Bi2PV3C6, nanosheet | optB88-vdW (remark: doubtful: it includes the strain energy of another functional's geometry) | formation energy 0.70 eV per atom
SrS (strontium sulfide), (110) slab, ≈8 Å thick, Sr → Ba substitution at the outermost Sr sites | DFT-PBE | electron affinity 1.44 eV
WTaO4 in Cmmm, No. 65, Cl on the O site (next to 1 Ta and 2 W), doped with 6.25% chlorine | DFT-PBE (remark: doubtful: the cells may differ in a second way, such as a distortion that only some of them made, so their differences needn't come from the stated change) | density of states within about 0.4 eV of the Fermi level 0.332 states/eV per atom
AlMnO2Cl2 in Pmm2, No. 25 | LDA+U | largest spin moment on one atom 3.923 μB
Ga2PtFe in P4/mmm, No. 123, (110)-oriented surface, slab thickness = 8.4 Å | SevenNet-0 (machine-learned potential) | surface energy 0.88 J/m²
Sr3HfTi2O9 in P-3m1 | HSEsol | theoretical band gap 3.62 eV
BiSbTe3 in R3m, No. 160, nanosheet, N = 3 layers | r2SCAN+rVV10 | theoretical smallest direct gap 0.606 eV
BaScGa8 in C2/m, (010) surface, 9.2 Å film | DFT-PBEsol | surface energy 0.65 J/m²
dhcp aluminum, neutral N interstitial, 48-atom simulation cell, with respect to the elemental phases | DFT-r2SCAN (remark: doubtful) | formation energy -0.73 eV
ordered PdGe0.5Si0.5 in Pmn21, No. 31, (100)-oriented surface, slab thickness = 5.1 Å | DFT-PBEsol | density of states within about 0.2 eV of the Fermi level 0.379 states/eV per atom
Sn3GeO8 in Pmmm, P substituting for O (site 1 of 4), 1 in 16 | DFT-r2SCAN | substitution energy 6.31 eV
Ni6SiSe2 in I4mm, No. 107 | DFT-PBEsol | volume 12.6 Å³ per atom
Na2O in Fm-3m, (111) surface, 19.2 Å film | DFT-r2SCAN | electron affinity 1.06 eV
Zintl phase sodium thallide, (001)-oriented surface, slab thickness = 7.5 Å | DFT-PBEsol (remark: doubtful) | density of states within about 0.2 eV of the Fermi level 0.597 states/eV per atom
ordered Sn0.5Ge0.5Se2 in C2/m, No. 12, nanosheet, N = 2 layers | PBE+D3(BJ) | mean distance to the nearest neighbour 2.608 Å | height between the outermost atoms 9.075 Å | mean spacing of the layers 5.941 Å
ordered Ge0.75Sn0.25 in P-4m2, No. 115, Al on the Ge site (next to 4 Ge), doped with 4.17% aluminum | LAK (remark: doubtful: the k-mesh, or the interpolation on it, may be too coarse) | density of states within about 0.4 eV of the Fermi level 0.155 states/eV per atom